Simulation summary

formula, space group, case, method, result
Fe₅CoNi₂, Cmm2, "(010) surface, d_slab = 9.6 Å", vdW-DF-cx, density of electronic states g(E) within roughly 0.2 eV on either side of the Fermi level 1.090 states/eV per atom; spin polarisation in the vicinity of the Fermi level -34.85 %; highest spin moment of any atom 2.949 μB
TaSiAs, P4/nmm, "(100) surface, d_slab = 10.4 Å", r2SCAN, density of electronic states g(E) within roughly 0.2 eV on either side of the Fermi level 0.413 states/eV per atom
Pd₂Al, Pnma, "(010) surface, d_slab = 6.2 Å", PBE, density of electronic states g(E) within roughly 0.2 eV on either side of the Fermi level 0.463 states/eV per atom
BaMgSi, P4/nmm, -, rev-vdW-DF2, density of electronic states g(E) within roughly 0.2 eV on either side of the Fermi level 0.129 states/eV per atom